platinum rhodium oxide PtRh₂O₄ [P3̄m1, no. 164] | DFT-r2SCAN | mean atomic volume 11.9 Å^3/atom
K2TiIrO6 [Fm-3m] | r2SCAN+U | magnetization M 0.00 Bohr magnetons per atom
2H-MoTe₂ [P6₃/mmc, no. 194] | DFT-r2SCAN | crystal density 7.20 g cm⁻³ | energy above the lowest-energy combination of other phases -68 meV atom⁻¹ | E_coh 3.69 eV/atom; vs observed: density = 7.7 g/cm³ (hexagonal, 298 K), cohesive energy = 4.05 eV per atom (heats of formation)
lithium lutetium cobalt carbide LiLu₃Co₂C₃ [Cccm, no. 66] | DFT-r2SCAN | highest magnetic moment on any atom 1.36 Bohr magnetons | volume magnetization μ_0M 0.00 T | abs(P(E_F)) 0.0 % | energy by which FM order is favored over the best competing order -137 meV per magnetic atom
Mg2Cd3S5 [I-4m2] | r2SCAN+rVV10 | crystal density 3.79 g cm⁻³ | energy above the lowest-energy combination of other phases 25 meV atom⁻¹ | E_coh 3.42 eV/atom
potassium sodium iron oxide KNaFe₂O₄ [Pc, no. 7] | DFT-PBE | magnetization M 0.00 Bohr magnetons per atom
lanthanum iron molybdenum oxide LaFeMoO₆ [C2/m, no. 12] | r2SCAN+U | highest magnetic moment on any atom 3.98 Bohr magnetons | volume magnetization μ_0M 0.00 T | energy by which FM order is favored over the best competing order -12 meV per magnetic atom
potassium nickel germanide KNi₂Ge₂ [I4/mmm, no. 139] | r2SCAN+rVV10 | crystal density 5.11 g cm⁻³ | energy above the lowest-energy combination of other phases 126 meV atom⁻¹ | E_coh 3.93 eV/atom | density of states at the Fermi level 0.53 per eV per atom
AgMn3O6 [C2/m] | r2SCAN+U | ΔE_f -1.65 eV/atom
CmF₄ [Imma, no. 74] | DFT-r2SCAN | crystal density 7.15 g cm⁻³ | E_coh 4.88 eV/atom
BaRhPF [P4/nmm, no. 129] | DFT-PBE | mean atomic volume 19.9 Å^3/atom
InGaS2 [P2/m] | DFT-r2SCAN | K_0 25 GPa